Computed values

r²SCAN+rVV10 gives C$_{18}$H$_{8}$N$_{4}$Se$_{2}$Te$_{2}$ [P$\bar{1}$] an elastic constant (C45) of -1.4 GPa, an elastic constant (C46) of 1.7 GPa and an elastic constant (C56) of 1.0 GPa.
r²SCAN gives CaLaON [P4/mmm] an elastic constant (C11) of 213 GPa, an elastic constant (C12) of 74.1 GPa, an elastic constant (C13) of 71.2 GPa, an elastic constant (C33) of 234 GPa, an elastic constant (C44) of 75.3 GPa and an elastic constant (C66) of 63.5 GPa.
r²SCAN+rVV10 predicts that Sb10S3 [R-3m] has an elastic constant (C11) of 98.2 GPa, an elastic constant (C12) of 34.6 GPa, an elastic constant (C13) of 27.0 GPa, an elastic constant (C33) of 33.5 GPa, an elastic constant (C44) of 33.3 GPa and an elastic constant (C14) of 16.5 GPa.
r²SCAN+rVV10 gives Y$_{6}$Bi$_{2}$SbSe$_{3}$ [C2/m] an elastic constant (C46) of -11.4 GPa.
r²SCAN gives K$_{2}$Ti$_{2}$O$_{5}$ [C2/m] an elastic constant (C46) of 4.7 GPa.
r²SCAN gives Ca$_{8}$In$_{2}$Ga [C2/m] an elastic constant (C44) of 27.6 GPa, an elastic constant (C55) of 13.6 GPa, an elastic constant (C66) of 24.2 GPa, an elastic constant (C15) of -6.2 GPa, an elastic constant (C25) of 1.4 GPa and an elastic constant (C35) of 1.5 GPa.
r²SCAN+rVV10 gives La$_{4}$Bi$_{2}$S$_{9}$ [Pnma] an elastic constant (C11) of 111 GPa, an elastic constant (C12) of 51.5 GPa, an elastic constant (C13) of 51.4 GPa, an elastic constant (C22) of 134 GPa, an elastic constant (C23) of 47.4 GPa and an elastic constant (C33) of 118 GPa.
r²SCAN predicts that ZnPdTeO$_{6}$ [P$\bar{3}$1c] has an elastic constant (C11) of 316 GPa, an elastic constant (C12) of 133 GPa, an elastic constant (C13) of 87.0 GPa, an elastic constant (C33) of 169 GPa, an elastic constant (C44) of 45.7 GPa and an elastic constant (C15) of -20.0 GPa.